Pb3Zr5Se in P6_3/mcm, No. 193, neutral lead interstitial, 36-atom cell, μi = μi(pure element)
functional: SOGGA
remark: doubtful: it includes the strain energy of another functional's geometry
defect formation energy: 4.99 eV

ZnSnSbBi, (11-20) thin film, about 9 Å thick, orientation given in the ordered crystal's axes, with phosphorus in place of the outermost bismuth
functional: PBEsol
E_vac − E_CBM: 4.46 eV

Ta2BP in P63/mmc, (11-20) surface, 5.0 Å film
functional: PBEsol
surface energy γ: 3.34 J/m^2

Ti6MoCu in I4/mmm, neutral Mo vacancy, 32-atom cell, from the pure elements
functional: LDA
remark: doubtful: it includes the strain energy of another functional's geometry
defect formation energy: 1.72 eV

In9Mg2Sr in P4/mmm, No. 123
functional: vdW-DF3-opt1
density of states within about 0.4 eV of the Fermi energy: 0.467 states/eV per atom

ScSeCl in Pmmn, sheet, 3 layers
functional: r2SCAN
theoretical minimum vertical band gap: 1.815 eV

SnMg4Se2STe2 in Pm, No. 6
functional: HSE06
theoretical VBM–CBM gap: 0.98 eV

Ge2SnTe4 in P-1, No. 2
functional: optB86b-vdW
density of states within about 0.4 eV of the Fermi energy: 0.400 states/eV per atom